(21-30) BeTiN2 surface in P6_3mc, #186 / r2SCAN / specific surface energy 1.50 J m⁻²
AgO in P21/c, (10-1) surface / r2SCAN / specific surface energy 1.03 J m⁻²
sulvanite-type Cu3TaS4 in P-43m, #215, neutral Cu vacancy defect (VCu) / r2SCAN / vacancy-induced Δμ_tot 0.00 Bohr magnetons
ZrTa2O7 in Cm, interstitial H / derived from HSE06, and from the study of a defect (r²SCAN, against HSE06's band edges) / formation energy of H⁺ with the Fermi level at the H donor level 1.69 eV
KCa5Sb3 in P4/nmm, #129 / r²SCAN+rVV10 / magnetization M 0.00 μB per atom
Nd5GaGe2O13 in P2_1/m, #11 / r2SCAN (remark: 4f moments left out) / magnetization M 0.00 μB per atom
Zn8I2O15 in P-31m, #162 / r2SCAN / bulk elastic modulus 149 GPa
BiAsS4 in P21, (001) surface / r²SCAN+rVV10 / specific surface energy 0.12 J m⁻²
Ba8SnO6 in Amm2 / r2SCAN / volumetric mass density 5.33 g/cm^3 / energy above the lowest-energy combination of other phases 157 meV atom⁻¹ / cohesive energy E_c 4.66 eV/atom
Bi5Ir3Mo12O48 in R3, #146 / HSE06 / calculated electronic band gap 3.09 eV
TiMnCo in Imma, (110) surface / r2SCAN / specific surface energy 2.48 J m⁻²
Sc2MoC2Cl in P63/mmc / r2SCAN / cohesive energy E_c 5.94 eV/atom / DOS at the Fermi level 0.694 per eV per atom